Computed values

- Al4Pt3 [No. 12]: LDA (remark: doubtful: it includes the strain energy of another functional's geometry) ΔH_f -0.91 eV/atom
- Br2ClTl3 [No. 187]: PBE calculated direct gap E_g,dir 2.132 eV
- As2Ga3P [No. 44]: r2SCAN atomic volume 21.9 Å³/atom
- Cu3MgO4 [No. 156]: SevenNet-0 (machine-learned potential) lowest zone-center optical phonon frequency (negative if imaginary) 46.86 cm⁻¹